crystal	case	functional	remark	result
the reaction AlCl3* → AlCl2* + Cl* on Rh(211)	-	rev-vdW-DF2	this method puts whole depositions too far uphill	ΔE_rxn (species adsorbed separately) -0.43 eV
otherwise H-covered Si(001)-2×1, with its top three layers of Ge	reaction Cl* + H* → HCl(g) (recombinative desorption; both atoms leave one Ge atom) with both atoms from the first of two neighbouring top atoms that aren't dimerised (GeH-Cl and GeH-H), 2.36 nm² cell	ωB97M-V//r2SCAN+rVV10 with a CCSD(T) cluster correction	not checked against measurements	reaction energy including product desorption 1.52 eV; energy of reaction to the adsorbed products (desorption not included) 1.37 eV; E_des (product) 0.15 eV
bond scission of adsorbed Al(CH3)Cl that gives AlCl* and CH3* on the Al-terminated (110) surface of Al3Ta	-	r2SCAN+rVV10//rev-vdW-DF2	this method puts whole depositions too far uphill	ΔE_rxn (species adsorbed separately) 0.83 eV
Ge(110):H (1 H per top Ge)	etch step (*Ge)(*GeH)2GeH + H(g) → (*GeH)2GeH2 + *Ge• (H• breaking the Ge-Ge back bond), 1.36 nm² cell	HSE06-D3(BJ)//r2SCAN+rVV10 with a ωB97M-V cluster correction	not checked against measurements	ΔE_rxn from isolated reactants to product -1.02 eV
otherwise Cl-covered Si(001)-2×1 with rebonded SB steps	reaction Br* + H* → HBr(g) (recombinative desorption) at two neighbouring rebonded atoms at a step's foot (Si-Br and Si-H), 4.73 nm² cell	rev-vdW-DF2//r2SCAN+rVV10	not checked against measurements	reaction energy including product desorption 3.14 eV; energy of reaction to the adsorbed products (desorption not included) 2.55 eV; E_des (product) 0.60 eV
bare Ru(0001)	reaction [C4H7O]* + Hf(MeCp)2Me(OMe) → Me* + [C4H7O]Hf(MeCp)2(OMe)* (Hf(MeCp)2Me(OMe) = methoxo(methyl)bis(methylcyclopentadienyl)hafnium) at a full inhibitor layer of butanal (bound by butanal → C4H7O* + ½ H2; 3.8 per nm²), less one molecule per cell,, 1.57 nm² cell	r2SCAN+rVV10	not checked against measurements	reaction energy before product desorption, relative to the separated reactants -1.63 eV
amorphous TiO2 at a coverage of 4.1 OH/nm² after conversion of one O-H* site to O-Ru(CO)3(tmm·H)* by Ru(tmm)(CO)3 with no gaseous byproduct	reaction Ru(CO)3(tmm·H)* + H2 → RuH(CO)3(tmm·H)* + H* (with that H on an atom that held the fragment, and then RuC7H8O3 leaves to the gas), 1.46 nm² cell	HSE06-D3(BJ)//r2SCAN+rVV10	not checked against measurements; one patch of a glass that a learned potential made	reaction energy before product desorption, relative to the separated reactants -0.56 eV; energy of the separated products relative to the separated reactants 0.52 eV; byproduct desorption energy, E_des 1.08 eV
bare wurtzite ZnO(10-10)	etch step HBr(g) → Br (on 1 Zn) + H (on 1 O) (HBr splitting its H-Br bond, starting over Zn and O), 1.34 nm² cell	rev-vdW-DF2//r2SCAN+rVV10	not checked against measurements	ΔE_rxn from isolated reactants to product -2.06 eV; energy of the same dissociation (from the separated reactants to its lowest product found, which may be bonded otherwise than in the equation) -2.21 eV
W(110) (clean surface)	reaction HfCp(NMe2)3 → C11H22HfN3* + H* (by C-H scission; HfCp(NMe2)3 = (cyclopentadienyl)tris(dimethylamido)hafnium) at a full inhibitor layer of N,N-dimethylaniline (bound by PhNMe2 → C8H10N* + ½ H2; 2.0 per nm²), 1.48 nm² cell	rev-vdW-DF2//r2SCAN+rVV10	not checked against measurements; a product has no bond to the surface, and might desorb	reaction energy before product desorption, relative to the separated reactants 0.14 eV
OH-terminated amorphous SiO2 (4.1 OH/nm²)	reaction O-H* + O-AlMe(OiPr)* → (O)2Al(OiPr)* + CH4 (later ligand exchange; following O-H* + AlMe2(OiPr) → O-AlMe(OiPr)* + CH4; the grafted Al is bonded to one O and one OH of the surface), 1.45 nm² cell	ωB97M-V//r2SCAN+rVV10	not checked against measurements; one patch of a glass that a learned potential made	reaction energy including product desorption -0.06 eV; ΔE_rxn (separated products, best site found) -0.21 eV
CH2C(CH2)NH2* → CH2C(CH)NH2* + H* on the Mo/N-terminated β-Mo2N(001) surface	-	optB88-vdW//rev-vdW-DF2	not checked against measurements; the program warned about an electronic state	ΔE_rxn (species adsorbed separately) -0.15 eV
dissociation of adsorbed Al(C2H5)Cl into adsorbed Al(C2H5) and Cl on the Al/Sc-terminated Al3Sc(111) surface	-	optB88-vdW//rev-vdW-DF2	this method puts whole depositions too far uphill	ΔE_rxn (species adsorbed separately) 0.06 eV
Ge(001) 2×1 surface without co-adsorbates	reaction SiH2* → SiH* + H* (decomposition of an adsorbed fragment; the group's H moves to a surface Ge atom that is two bonds from its site) bridging the two atoms of one dimer (Ge and Sn), 2.56 nm² cell	RPBE//r2SCAN+rVV10	not checked against measurements; the surface rearranged as it relaxed	energy change of the reaction 0.53 eV
the reaction Mo(CO)4* → Mo(CO)3* + CO* on Si-terminated Mo5Si3(110)	-	RPBE//rev-vdW-DF2	this method puts whole depositions too far uphill	ΔE_rxn (species adsorbed separately) -0.64 eV
amorphous Al2O3 with 7.2 OH per nm²	reaction [CH3O3S]* + MoCl5 → Cl* + [CH3O3S]MoCl4 at a full inhibitor layer of methanesulfonic acid (bound by MeSO3H + OH* → CH3SO3* + H2O; 3.6 per nm²), less one molecule per cell,, 1.11 nm² cell	r2SCAN+rVV10	not checked against measurements; in the adsorbed product the ligand only bridges to the surface; one patch of a glass that a learned potential made; the slab has a lower form	reaction energy before product desorption, relative to the separated reactants -0.46 eV
the reaction Si2H6* → SiH3SiH2* + H* on Mo(110) precovered with 2.9 (CH3)3CN per nm²	1.75 nm² cell	optB88-vdW//rev-vdW-DF2	not checked against measurements; it may split as it lands; an adsorbed state may be short-lived	ΔE_rxn (species adsorbed separately) -2.44 eV